DFT results

Compound, Space group, Method, Result, lab value
AlOCl, I4/m, DFT (r2SCAN), enthalpy of formation -2.5 eV/atom, AlOCl (orthorhombic): formation enthalpy = -793.3 kJ/mol (298 K)
tetragonal MgMnTe₂, "I-42d, #122", DFT-PBE, crystal density 4.25 g/cm3; cohesion energy 3.05 eV/atom, -